[r²SCAN-D4//ωB97X-D3(BJ)] gas-phase MoO2I2 + Si2H6 silylation product complex before separation into MoO2(SiH3)I and SiH3I, spin singlet (remark: not checked against measurements): enthalpy change from the free reactants at 298 K = 59.5 kJ mol⁻¹
[PW6B95-D3(BJ)//ωB97X-D3(BJ)] the reactant complex of the gas-phase reaction MoO2Br2 + HOSiH2OSiH2OH → MoO(OSiH2OSiH2OH)(OH)Br2, singlet; path: proton relay through the neighboring OH; second reactant: a molecular model of a pair of neighbouring silanols; surface modeled: silica (remark: not checked against measurements): enthalpy change from the free reactants at 298 K = -52.6 kJ mol⁻¹
[r²SCAN-D4//ωB97X-D3(BJ)] reactant complex of the gas-phase abstraction Ru(PhEt)(chd) + OH → Ru(cyclo[CH2CHCHCHCHCH])(PhEt) + H2O, doublet; PhEt: ethylbenzene, chd: 1,3-cyclohexadiene (remark: not checked against measurements): enthalpy change from the free reactants at 298 K = -157.0 kJ mol⁻¹
[ωB97M-V//ωB97X-D3(BJ)] intermediate of the gas-phase oxygen transfer CoCp(CO) + N2O → CoOCp(CO) + N2, triplet spin state, new bonds formed and old bonds not yet broken (remark: not checked against measurements): enthalpy change from the free reactants at 298 K = 41.6 kJ mol⁻¹
[r²SCAN-D4//ωB97X-D3(BJ)] the reactant complex of the gas-phase insertion MoO2F2 + SiCl2 → MoO2(SiCl2F)F, singlet (remark: not checked against measurements): enthalpy change from the free reactants at 298 K = -62.5 kJ mol⁻¹
[PBE0-D3(BJ)//ωB97X-D3(BJ)] the reactant complex of the gas-phase ligand exchange Ni(CH2CHCH2)Cp + AlCl3 → Ni(CH2CHCH2)Cl + AlCpCl2, singlet (remark: not checked against measurements; spin-contaminated): enthalpy change from the free reactants at 298 K = -92.1 kJ mol⁻¹
[r²SCAN-D4//ωB97X-D3(BJ)] product adduct in the gas-phase ligand-exchange reaction of MoO2Cl2 with SiH(CH3)3 to give MoH(O)2Cl and SiCl(CH3)3, spin singlet (remark: not checked against measurements): enthalpy change from the free reactants at 298 K = 1.1 kJ mol⁻¹
[r²SCAN-D4//ωB97X-D3(BJ)] reactant-side complex on the gas-phase potential energy surface for Mo(CO)5 + Si(OH)(NH2)3 → MoH(OSi(NH2)3)(CO)5, singlet; second reactant: a molecular model of a silanol on nitride; surface modeled: silicon nitride (remark: not checked against measurements): enthalpy change from the free reactants at 298 K = -127.6 kJ mol⁻¹